Simulation summary

Electron carriers in ordered Sr₀.₅Ca₀.₅O [P4/mmm] was studied in HSE06 with spin–orbit coupling, where its absolute Seebeck coefficient S(T = 300 K) at doping level N = 1e+18 cm⁻³ equals -522 μV K⁻¹, its absolute Seebeck coefficient S(T = 300 K) at doping level N = 1e+19 cm⁻³ equals -326 μV K⁻¹, its absolute Seebeck coefficient S(T = 300 K) at doping level N = 1e+20 cm⁻³ equals -145 μV K⁻¹ and its absolute Seebeck coefficient S(T = 300 K) at doping level N = 1e+21 cm⁻³ equals -38 μV K⁻¹.
C12A7 electride (Ca₆Al₇O₁₆) (temperature: 300 K) was studied in r2SCAN, where its frequency below which phonons contribute 50% of κL equals 61 1/cm and its frequency below which phonons contribute 90% of κL equals 107 1/cm.
Within HSE06 with spin–orbit coupling, LiBiPd₂O₄ [P4/nmm] is found to have an undoped thermopower S at 900 K with relaxation time inversely proportional to the DOS of -464 μV K⁻¹.
Within r2SCAN with spin–orbit coupling, p-type conduction in ZnSiAsP [I2₁2₁2₁] is found to have an absolute Seebeck coefficient S(T = 600 K) at doping level N = 1e+18 cm⁻³ of 600 μV K⁻¹, an absolute Seebeck coefficient S(T = 600 K) at doping level N = 1e+19 cm⁻³ of 405 μV K⁻¹, an absolute Seebeck coefficient S(T = 600 K) at doping level N = 1e+20 cm⁻³ of 227 μV K⁻¹ and an absolute Seebeck coefficient S(T = 600 K) at doping level N = 1e+21 cm⁻³ of 95 μV K⁻¹.
Gd(SeO3)Cl [Pnma] (at 300 K) was studied in r2SCAN, where its median mean free path Λ of thermal energy carriers equals 17 nm, its median speed of heat-carrying phonons equals 2.2 km/s and its κ-weighted median phonon relaxation time equals 5.9 ps.
Mg₂Al₄Si₅O₁₈ [Cccm] (temperature: 600 K) was studied in r2SCAN, where its κL ∥ a (within one 100 nm grain) equals 2.6 W m-1 K-1, its lattice thermal conductivity along the b axis within a single 100 nm grain equals 2.7 W m-1 K-1 and its phonon thermal conductivity in the c direction inside one 100 nm grain equals 3.5 W m-1 K-1.
CaSeO₄ [Cmce] was studied in r2SCAN, where its electronic part of the relative permittivity (εel) equals 2.84, its lattice contribution to the static dielectric constant equals 4.45, its RI equals 1.68, its optical birefringence equals 0.079, its reflectivity below the band gap equals 0.065 and its electronic polarizability volume equals 7.51 Å³ per formula unit.
Hf₂ZrSe₆ [C2/m] was studied in r2SCAN with spin–orbit coupling (remark: The undoped crystal's own electrons and holes change the coefficient by 10 μV/K or more up to 10¹⁸ per cm³ at 600 K and up to 10¹⁹ at 900 K, and the second set's often at heavier doping and lower temperature too. Those values hang on the gap, and on giving electrons and holes the same relaxation time. r2SCAN usually makes a gap too narrow. HSE06 gives these bands a gap of 0.77 eV), where its smallest principal value of intrinsic σ/τ at 300 K equals 9.1e-05 ×10¹⁸ per Ω m s, its smallest principal value of intrinsic σ/τ at 600 K equals 0.031 ×10¹⁸ per Ω m s and its smallest principal value of intrinsic σ/τ at 900 K equals 0.30 ×10¹⁸ per Ω m s.
P-type conduction in AgCd₂AlTe₄ [I4̄2m] was studied in r2SCAN with spin–orbit coupling, where its absolute Seebeck coefficient S(T = 300 K) at doping level N = 1e+18 cm⁻³ equals 466 μV K⁻¹, its absolute Seebeck coefficient S(T = 300 K) at doping level N = 1e+19 cm⁻³ equals 278 μV K⁻¹, its absolute Seebeck coefficient S(T = 300 K) at doping level N = 1e+20 cm⁻³ equals 125 μV K⁻¹ and its absolute Seebeck coefficient S(T = 300 K) at doping level N = 1e+21 cm⁻³ equals 39 μV K⁻¹.
Within r2SCAN, Al₇BN₈ [Cm] is found to have an axial strain εa (%) at a volume strain of 1% of 0.35, a percent change in lattice parameter b per 1% change in volume of 0.34 and a percent expansion of the c axis for 1% volume expansion of 0.34.
LiOH·H2O [C2/m] (at 300 K) was studied in r2SCAN+rVV10, where its frequency below which phonons contribute 50% of κL equals 97 1/cm and its frequency below which phonons contribute 90% of κL equals 228 1/cm.
Electron carriers in tetragonal Rb₂TeBr₆ was studied in HSE06 with spin–orbit coupling, where its absolute Seebeck coefficient S(T = 600 K) at doping level N = 1e+18 cm⁻³ equals -615 μV K⁻¹, its absolute Seebeck coefficient S(T = 600 K) at doping level N = 1e+19 cm⁻³ equals -417 μV K⁻¹, its absolute Seebeck coefficient S(T = 600 K) at doping level N = 1e+20 cm⁻³ equals -226 μV K⁻¹ and its absolute Seebeck coefficient S(T = 600 K) at doping level N = 1e+21 cm⁻³ equals -69 μV K⁻¹.